First-principles data

[r²SCAN+rVV10] Rb2GeAs2 in Ibam: density = 3.97 g/cm^3, energy above the lowest-energy combination of other phases = -36 meV atom⁻¹, cohesive energy = 2.89 eV/atom